Relaxed structures from a DFT study of interstitial H near the interface of orthorhombic HfO2(100) on amorphous Al2O3

They can include metastable forms and reference structures, such as a clean host or a free molecule. Learned potentials proposed many of the starting structures, and made any amorphous part.

A periodic cell (Al108HHf100O362, charge +1), relaxed in HSE06:
571
Lattice="11.312 11.2991 0 -11.2096 11.2991 0 0 0 24.4026" pbc="T T T"
O -4.119 15.248 0.033
O 7.138 15.245 0.033
O -7.653 8.15 0.112
O 3.608 8.153 0.11
O -3.782 8.677 0.116
O 7.476 8.686 0.127
O -6.773 10.742 0.094
O 4.485 10.746 0.092
O -5.029 12.89 0.086
O 6.229 12.889 0.091
O 1.375 3.401 0.155
O -2.676 6.096 0.155
O 1.424 14.697 0.159
O -6.529 15.779 0.238
O 4.729 15.773 0.238
O -2.622 17.397 0.164
O -1.215 10.046 0.372
O 10.045 10.053 0.379
O -0.175 6.458 0.528
O -9.448 10.955 0.537
O 1.807 10.953 0.537
O -2.236 13.487 0.514
O 9.02 13.483 0.514
O -0.122 17.76 0.54
Hf -4.859 11.058 0.924
Hf 6.404 11.055 0.924
Hf -2.432 4.236 1.129
Hf 4.131 6.37 1.052
Hf -9.312 12.959 1.114
Hf 1.952 12.954 1.113
Hf -2.379 15.536 1.133
Hf 4.182 17.666 1.05
Hf -0.2 8.327 1.208
Hf -0.151 19.632 1.216
Hf 1.065 5.063 1.408
Hf 1.118 16.362 1.414
Hf -3.737 7.192 1.492
Hf -8.017 9.694 1.455
Hf 3.244 9.698 1.451
Hf -1.363 11.917 1.542
Hf 9.895 11.919 1.547
Hf -5.69 14.326 1.453
Hf 5.57 14.326 1.457
Hf -3.685 18.493 1.5
O -7.448 13.102 1.82
O 3.813 13.102 1.823
O -3.115 10.905 1.969
O 8.145 10.905 1.975
O -0.664 4.037 2.081
O 1.541 8.554 2.069
O -0.612 15.338 2.085
O 1.589 19.854 2.08
O -5.357 6.16 2.226
O 5.906 6.157 2.228
O -1.833 7.902 2.404
O -1.782 19.201 2.41
O 0.434 1.145 2.486
O 2.801 5.626 2.515
O -6.172 10.176 2.454
O 5.089 10.177 2.455
O 0.486 12.448 2.484
O -3.914 14.703 2.543
O 7.344 14.704 2.548
O 2.853 16.929 2.523
O -7.403 7.964 2.717
O 3.859 7.963 2.715
O -5.162 12.504 2.677
O 6.099 12.505 2.683
O 1.63 3.382 2.759
O -2.921 5.646 2.774
O -0.706 10.229 2.835
O 1.682 14.688 2.771
O -2.869 16.947 2.788
O -0.655 21.524 2.841
O 0.403 6.359 3.121
O -4.167 8.507 3.111
O 7.094 8.51 3.117
O -8.599 10.875 3.139
O 2.663 10.878 3.136
O 0.456 17.651 3.14
O -1.828 13.052 3.222
O 9.43 13.053 3.226
O -6.326 15.225 3.224
O 4.932 15.225 3.23
Hf -2.478 9.618 3.672
Hf 8.783 9.618 3.679
Hf -6.872 11.929 3.695
Hf 4.389 11.933 3.697
Hf -0.148 2.879 3.755
Hf -4.681 5.105 3.837
Hf 2.117 7.395 3.762
Hf -0.096 14.18 3.757
Hf -4.632 16.403 3.84
Hf 2.171 18.693 3.772
Hf 3.064 4.064 4.093
Hf -1.408 6.335 4.057
Hf -5.944 8.611 4.072
Hf 5.315 8.617 4.071
Hf -10.445 10.845 4.093
Hf 0.817 10.85 4.086
Hf -3.674 13.123 4.051
Hf 7.586 13.126 4.06
Hf 3.117 15.37 4.106
Hf -1.355 17.63 4.07
O 0.96 8.815 4.649
O -3.556 11.058 4.625
O 7.705 11.059 4.633
O -8.033 13.302 4.626
O 3.224 13.307 4.628
O -1.288 4.307 4.665
O -5.827 6.572 4.7
O 5.447 6.579 4.702
O -1.24 15.602 4.671
O 1.006 20.106 4.663
O 0.16 1.283 5.113
O 2.416 5.81 5.112
O -2.069 8.078 5.068
O -6.577 10.356 5.103
O 4.684 10.361 5.105
O 0.216 12.587 5.114
O 2.467 17.113 5.135
O -2.02 19.373 5.072
O -4.292 14.82 5.161
O 6.969 14.827 5.171
O -5.426 12.587 5.338
O 5.835 12.593 5.344
O 1.309 3.534 5.377
O -3.193 5.806 5.352
O -7.71 8.087 5.358
O 3.549 8.089 5.352
O -0.923 10.33 5.402
O 10.336 10.328 5.411
O 1.358 14.843 5.396
O -3.141 17.097 5.375
O -0.185 6.547 5.813
O -4.668 8.82 5.805
O 6.589 8.825 5.811
O -9.179 11.042 5.839
O 2.082 11.05 5.837
O -2.405 13.32 5.821
O 8.85 13.317 5.829
O -6.888 15.581 5.837
O -0.137 17.838 5.843
O 4.367 15.578 5.853
Hf -2.544 4.064 6.381
Hf 4.208 6.334 6.372
Hf -0.293 8.593 6.366
Hf -4.772 10.852 6.353
Hf 6.492 10.86 6.361
Hf -9.269 13.077 6.374
Hf 2.004 13.081 6.375
Hf -2.498 15.35 6.38
Hf 4.27 17.635 6.386
Hf -0.247 19.891 6.377
Hf 0.96 5.116 6.703
Hf -3.518 7.387 6.689
Hf -8.005 9.651 6.72
Hf 3.252 9.655 6.714
Hf -1.26 11.905 6.695
Hf 9.991 11.905 6.705
Hf -5.743 14.151 6.71
Hf 5.533 14.156 6.724
Hf 1.018 16.419 6.727
Hf -3.487 18.69 6.689
O -5.196 6.223 7.244
O -0.724 3.956 7.292
O 6.046 6.224 7.253
O 1.53 8.546 7.287
O -2.976 10.782 7.301
O 8.287 10.759 7.309
O -7.448 12.996 7.291
O 3.822 13 7.298
O -0.68 15.28 7.313
O 1.58 19.827 7.304
O 0.466 1.099 7.71
O 2.732 5.639 7.69
O -1.754 7.923 7.74
O 0.521 12.415 7.714
O -3.976 14.695 7.727
O 7.301 14.699 7.746
O 2.787 16.947 7.73
O -1.718 19.203 7.732
O -6.212 10.165 7.776
O 5.049 10.16 7.777
O 1.611 3.365 8.021
O -2.826 5.641 7.955
O -7.355 7.916 7.966
O 3.893 7.911 7.964
O -0.641 10.158 7.994
O -5.09 12.434 7.995
O 6.187 12.435 8.004
O 1.666 14.671 8.031
O -2.809 16.938 7.996
O -0.591 21.437 8.008
O 0.398 6.25 8.447
O -4.089 8.481 8.443
O 7.162 8.464 8.459
O -8.56 10.739 8.498
O 2.709 10.75 8.491
O 9.433 13.043 8.479
O -1.826 13.052 8.463
O -6.314 15.251 8.48
O 4.957 15.256 8.481
O 0.439 17.547 8.526
Hf -0.189 2.841 9.014
Hf -4.63 5.124 8.973
Hf 2.12 7.344 8.969
Hf -2.43 9.671 9.037
Hf 8.832 9.657 9.046
Hf -6.839 11.876 9.018
Hf 4.438 11.87 9.015
Hf -0.133 14.133 9.011
Hf -4.636 16.422 8.985
Hf 2.187 18.664 8.981
Hf 3.085 3.983 9.342
Hf -1.406 6.358 9.33
Hf -10.425 10.759 9.279
Hf 0.843 10.754 9.266
Hf 3.161 15.283 9.339
Hf -1.4 17.62 9.307
Hf -5.876 8.566 9.366
Hf 5.353 8.551 9.351
Hf -3.641 13.118 9.352
Hf 7.637 13.124 9.404
O -5.881 6.507 9.795
O 5.371 6.513 9.824
O 0.942 8.753 9.899
O -8.026 13.247 9.924
O 3.246 13.243 9.922
O 0.978 20.023 9.926
O -1.227 4.329 9.988
O -3.553 11.12 9.958
O 7.701 11.101 9.966
O -1.185 15.615 9.99
O 2.456 5.718 10.215
O 0.214 1.192 10.254
O 0.257 12.477 10.272
O -4.181 14.861 10.298
O 7.051 14.871 10.333
O 2.456 17.01 10.267
O -1.981 8.094 10.386
O -1.895 19.346 10.368
O -3.223 5.864 10.511
O -6.524 10.317 10.476
O 4.738 10.301 10.486
O -7.723 8.037 10.616
O 3.52 8.031 10.621
O -0.98 10.386 10.595
O 10.271 10.399 10.613
O -3.176 17.131 10.595
O 1.307 3.465 10.695
O -5.486 12.648 10.677
O 5.78 12.633 10.677
O 1.378 14.727 10.691
O -4.516 8.868 10.998
O 6.75 8.869 10.977
O -2.331 13.334 11.121
O -0.192 6.583 11.175
O -9.183 10.87 11.172
O 2.103 10.864 11.173
O 8.893 13.294 11.172
O -6.855 15.533 11.194
O 4.404 15.53 11.191
Hf -9.359 12.848 11.491
Hf 1.932 12.828 11.493
O -0.185 17.823 11.518
Hf -2.666 4.145 11.626
Hf 4.074 6.255 11.595
Hf -0.228 8.709 11.617
Hf -2.607 15.343 11.587
Hf 4.243 17.586 11.56
Hf -4.769 10.84 11.679
Hf 6.499 10.827 11.683
Hf -0.174 20.072 11.653
Hf 0.782 5.019 11.885
Hf -3.383 7.407 11.932
Hf 1.13 16.295 11.905
Hf -3.433 18.733 11.88
Hf -7.864 9.526 12.092
Hf 3.395 9.495 12.088
Hf -1.227 11.89 12.107
Hf 9.982 11.889 12.195
Hf -5.912 14.036 12.201
Hf 5.383 14.028 12.181
O -5.329 6.795 12.338
O 5.895 6.772 12.337
O -0.867 4.076 12.643
O 2.353 5.887 12.7
O 8.387 10.547 12.696
O -2.852 10.665 12.674
O 3.462 13.246 12.717
O -7.818 13.263 12.717
O -0.742 15.637 12.698
O 1.584 19.791 12.737
O 1.495 8.498 12.761
O 2.643 17.156 12.757
O 0.378 1.609 12.9
O 0.4 12.984 12.863
O 7.149 14.675 12.936
O -4.158 14.811 12.923
O -1.576 19.33 13.025
O -2.947 5.698 13.063
O -1.604 8.08 13.092
O 5.233 9.718 13.135
O -6.056 9.863 13.145
O -0.174 10.335 13.068
O -0.145 21.58 13.122
O 6.121 12.218 13.172
O -5.074 12.285 13.172
O -2.708 17.049 13.168
Al -0.988 17.574 13.201
O 3.794 7.672 13.374
O -7.411 7.761 13.389
O -3.885 8.247 13.803
O -1.866 13.453 13.811
O 1.473 15.129 13.825
O -1.874 1.92 13.906
Al -0.338 2.943 13.932
O 1.356 3.846 13.878
Al -5.625 7.755 13.888
Al 5.573 7.769 13.882
O 7.394 8.028 13.911
O -8.407 10.414 13.87
O 2.87 10.401 13.865
Al -0.281 14.325 13.9
Al 2.094 7.124 14.016
Al 2.205 18.449 13.993
Al 8.644 9.379 14.119
Al -2.614 9.505 14.055
O 4.492 15.035 14.123
O -6.813 15.065 14.107
Al 2.873 2.871 14.153
Al 1.195 9.879 14.168
Al 2.973 14.143 14.163
O 0.478 17.529 14.174
Al 1.254 21.148 14.196
Al 7.939 14.008 14.345
O 0.31 6.343 14.419
Al -3.356 14.195 14.357
Al -3.591 5.724 14.706
Al -1.116 7.343 14.704
O -5.348 6.059 14.768
O 5.866 6.075 14.782
Al 6.376 11.636 14.813
Al -4.81 11.708 14.808
Al -3.567 17.277 14.767
Al -7.034 9.944 14.959
Al 4.166 9.921 15.018
Al 4.442 5.132 15.185
O 7.605 10.452 15.197
O -3.486 10.577 15.231
Al 4.523 16.423 15.173
O 2.736 5.788 15.318
O 1.578 8.392 15.259
O 2.815 17.089 15.326
O 1.63 19.653 15.251
O -3.196 4.131 15.377
Al 0.96 4.942 15.376
O -1.261 9.042 15.361
O -3.149 15.612 15.401
Al 1.064 16.272 15.355
O -5.979 8.522 15.455
O 5.214 8.505 15.475
O 7.007 13.103 15.468
O -4.24 13.21 15.466
O -8.87 13.368 15.514
O 2.361 13.408 15.529
O -0.435 15.231 15.529
O -0.499 3.851 15.558
O -10.488 10.909 15.63
O 0.764 10.952 15.597
O -1.503 20.523 15.591
O -2.365 6.587 15.701
H -1.942 18.882 15.723
O -6.189 11.315 15.772
O 4.98 11.324 15.771
O -2.353 18.003 15.899
O -8.022 9.91 16.472
O 3.174 9.937 16.51
Al -9.542 12.177 16.489
Al 1.712 12.193 16.491
Al -1.933 3.989 16.627
Al -0.294 9.948 16.561
Al -1.873 15.363 16.632
Al -0.258 21.237 16.606
Al 8.299 10.204 16.823
O 4.4 4.847 16.935
Al 2.188 8.609 16.928
Al -3.085 10.298 16.929
O 4.487 16.165 16.926
Al 2.257 19.909 16.906
Al -5.16 8.129 16.97
Al 6.061 8.152 17.004
O -2.211 2.333 17.226
O 1.145 5.218 17.197
Al 7.356 13.245 17.165
Al -3.903 13.329 17.169
O -2.152 13.681 17.205
O 1.207 16.556 17.182
O -3.427 8.621 17.289
O -4.631 6.447 17.395
O 7.766 8.623 17.412
O -1.485 10.898 17.413
O -4.646 17.759 17.444
Al 2.895 5.638 17.469
O 9.818 10.903 17.525
Al -6.921 10.966 17.457
Al 4.315 10.983 17.474
Al 2.973 16.951 17.46
Al -2.737 6.869 17.644
O 0.506 1.432 17.722
O 3.067 7.358 17.746
O -3.922 11.641 17.735
O 7.375 11.55 17.698
O 0.53 12.7 17.724
O 3.153 18.669 17.738
O 0.701 9.15 17.785
O -8.418 11.925 17.839
O 2.837 11.969 17.841
Al -2.752 18.197 17.815
O 0.775 20.419 17.791
O -5.929 9.398 17.895
O 5.24 9.396 17.904
O -4.792 14.528 17.92
O 6.496 14.505 17.867
Al 5.985 16.138 17.878
Al -5.325 16.157 17.908
O -2.31 5.071 17.963
O -2.283 16.378 18.013
Al -1.156 1.247 18.149
Al -1.136 12.548 18.141
O -0.981 7.144 18.231
O -0.949 18.434 18.334
Al 0.195 5.835 18.572
Al 0.267 17.151 18.585
O -6.165 11.592 18.983
O 5.108 11.616 18.959
Al -9.559 12.393 19.154
Al 1.699 12.398 19.158
O 3.079 5.335 19.284
Al 0.033 8.322 19.284
O 3.149 16.633 19.272
Al 0.103 19.621 19.31
Al -4.34 11.415 19.449
Al 6.942 11.378 19.411
O 1.192 6.981 19.471
O 1.279 18.285 19.473
Al -6.284 9.213 19.582
Al 4.945 9.206 19.594
O 5.891 16.236 19.639
O -1.139 2.079 19.744
O 1.652 2.841 19.737
O -3.315 6.797 19.701
Al 3.025 7.229 19.746
O -1.09 13.404 19.729
O 1.707 14.142 19.728
O -5.398 16.244 19.672
O -3.284 18.11 19.725
Al 3.103 18.534 19.735
O -0.47 4.714 19.754
O -6.291 7.472 19.841
O -8.053 9.186 19.821
O 3.176 9.178 19.825
O -0.396 16.018 19.763
Al -2.272 5.125 19.942
O 4.941 7.469 19.86
O -10.723 11.156 19.963
O 0.533 11.17 19.971
Al -2.198 16.42 19.958
O -1.48 8.885 20.118
O 8.723 11.447 20.119
O -2.51 11.465 20.054
Al 3.023 3.877 20.231
Al 3.08 15.18 20.224
O -1.412 20.187 20.154
O -3.181 3.683 20.307
Al -4.986 6.45 20.323
Al 6.253 6.46 20.343
O -4.867 9.982 20.335
O 6.366 9.974 20.326
O 6.794 12.923 20.321
O -6.791 14.135 20.3
O 4.473 14.142 20.298
O -3.132 14.993 20.322
Al 0.052 3.176 20.387
Al -6.769 12.385 20.424
Al 4.515 12.389 20.412
O -4.459 12.933 20.357
Al 0.114 14.477 20.387
Al -4.978 14.682 20.443
Al 6.288 14.675 20.434
O -8.45 11.862 20.5
O 2.824 11.858 20.49
Al -1.055 10.568 20.646
Al 8.581 13.244 20.63
Al -2.668 13.262 20.631
Al -9.211 10.222 20.733
Al 2.04 10.228 20.736
Al 10.202 10.579 20.651
O 0.808 8.926 20.957
O 0.887 20.213 20.968
Al -2.398 7.682 21.123
Al -2.34 18.991 21.142
O -1.987 5.982 21.55
O -1.931 17.288 21.556
O 3.009 7.16 21.793
O 3.081 18.452 21.791
O 2.496 4.285 21.924
O 5.05 11.618 21.95
O 2.543 15.586 21.918
O -3.551 8.699 22.029
O 7.708 8.712 22.036
O -6.219 11.611 21.953
O 0.191 2.744 22.097
O -4.875 6.247 22.059
Al -4.952 10.265 22.085
Al 6.317 10.268 22.073
O 0.246 14.041 22.096
O -4.822 17.558 22.075
O -5.044 14.829 22.26
O 6.22 14.821 22.254
O 0.458 6.333 22.435
Al 0.272 8.089 22.39
O -8.496 10.079 22.412
O 2.761 10.084 22.41
O -1.001 10.545 22.398
O 10.279 10.544 22.405
O -2.527 13.363 22.401
O 8.728 13.365 22.401
O 0.512 17.643 22.443
Al 0.32 19.399 22.4
O -5.989 8.876 22.539
O 5.269 8.883 22.54
Al 2.117 5.887 22.637
Al 2.171 17.19 22.634
Al -7.687 8.531 22.786
Al 3.57 8.537 22.787
Al 1.765 2.972 22.89
O -1.437 7.971 22.886
Al 1.82 14.274 22.892
O -1.389 19.273 22.901
Al -4.704 7.764 23.096
Al 6.555 7.778 23.109
Al -7.573 11.452 23.092
Al 3.695 11.457 23.084
Al -1.248 5.992 23.276
Al -3.995 13.796 23.34
Al 7.263 13.791 23.342
Al -1.191 17.295 23.286
Al -1.13 2.467 23.408
Al -2.447 9.561 23.384
Al 8.816 9.572 23.391
O -3.86 10.844 23.383
O 7.402 10.85 23.384
O -8.494 12.904 23.395
O 2.768 12.905 23.395
Al -1.075 13.769 23.411
Al -5.186 16.28 23.392
Al 6.071 16.273 23.384
O -1.262 4.22 23.77
O 0.817 8.907 23.817
Al 0.263 10.65 23.79
O -1.208 15.522 23.771
O 0.869 20.209 23.83
Al 0.32 21.954 23.797
O -0.143 1.109 24.22
O -0.094 12.403 24.213
O -5.371 6.666 24.315
O 5.893 6.675 24.325
O 2.422 5.824 24.36
O 2.472 17.118 24.36
